Computed values

We ran ωB97M-V/SMD//B3LYP-D4 on the breaking of the Si-Si bond in SiH2-SiH2 by HF2⁻ in water (amorphous silicon modeled as the ring SiH2(SiH2)5) (3 extra explicit H2O, [etchant] = 1 M, associative pathway) (remark: this method missed its lab check; the change with temperature is unreliable) and found that its Gibbs free energy barrier at 80 °C (largest rise from the reactants or any preceding minimum) is 112.3 kJ/mol and its log10 of the reaction rate per bond in 1/s from the Eyring equation at 80 °C with 1 M etchant is -3.7.